## Ca3AlO (Pm-3m), Zn substituting for Ca, 1 in 24
DFT-r2SCAN results
cell parameter a: 4.814 Å
⟨d_NN⟩ (dopant site, 2-fold coordination): 2.662 Å
per-atom volume change ΔV/V_0: -0.607 %

## tetragonal Hf3Al2 intermetallic (No. 136), (100) surface plane, t_film = 11.2 Å
DFT-r2SCAN results
work function φ: 3.8 eV

## monoclinic Zn4HgS2Te3 (No. 8)
DFT-PBEsol results
K_0: 56 GPa

## hexagonal TaRu3 intermetallic (No. 194), neutral Ru-site vacancy, supercell size: 24 atoms, chemical potential limit: Ru-rich
TM results
remark: doubtful: it includes the strain energy of another functional's geometry
defect formation energy: 2.6 eV

## orthorhombic Sc5AsSe4(100) surface (No. 71), t_film = 5.7 Å
DFT-r2SCAN results
DOS within ~0.2 eV of E_F: 0.464 states/eV per atom

## cubic BaPdSn intermetallic (No. 198), neutral interstitial Sn, periodic cell with 24 atoms
DFT-PBEsol results
DOS within ~0.4 eV of E_F: 0.454 states/eV per atom

## InGa4AlAs2N4 (P1)
DFT-PBEsol results
hole effective mass m_h* harmonically averaged over directions: 0.891 m₀
InGa4AlN6–InGa4AlAs6 mixing energy (P3 endmembers as reference): 119.1 meV/atom

## orthorhombic strontium calcium gold silicide (SrCaAuSi3) (No. 69), substitutional As on the Si site (site 1 of 2), 1 of 12 replaced
DFT-r2SCAN results
DOS within ~0.4 eV of E_F: 0.222 states/eV per atom